compound	space group	method	result
Th2RuC2	I4/mmm	r2SCAN	maximum local moment m_max 0.83 Bohr magnetons; magnetization 0.00 T; magnitude of the spin polarisation P at the Fermi energy 0.0 %
Th2MnSi3	P6/mmm	r2SCAN	maximum local moment m_max 2.92 Bohr magnetons; magnetization 0.24 T; magnitude of the spin polarisation P at the Fermi energy 9 %; energy by which FM order is favored over the best competing order 0.0 meV per magnetic atom